DFT results

tetragonal Ti6FeRuRh4 in I4/mmm; vdW-DF-C09 (remark: doubtful: it includes the strain energy of another functional's geometry); E_mix (ref. Ti3FeRh2 and Ti3RuRh2, both P4/mmm): 5.668 meV/atom